Calculated properties

Crystal; Theory; Interfacial spacing d [Å]
Pd(111) on HfGeO4(001) (scheelite structure); r2SCAN+rVV10; 1.98
Ga(010)/YVO4(110) (zircon type) stack; r2SCAN+rVV10; 1.54
Au(111)/Li2O(110) (antifluorite type) stack; r2SCAN+rVV10; 2.37
Cu(111)/Al2O3(100) (β-gallia structure) stack; r2SCAN+rVV10; 2.65
Cu(111)/YF3(001) (β-YF3 type) stack; r2SCAN+rVV10; 1.99
Ni(001)/YPO4(100) (zircon type) stack; r2SCAN+rVV10; 1.94
TiN(001)/RuO2(110) (rutile type) stack; r2SCAN+rVV10; 1.73
Hf(0001)/Si-terminated CoSi(111) (FeSi type) stack; r2SCAN+rVV10; 1.58